Computed values

r2SCAN+SOC gives ScPdSi in Pnma an E_form of -1.02 eV/atom. rVV10 predicts that AsP in #11 has an E_form of 0.06 eV/atom.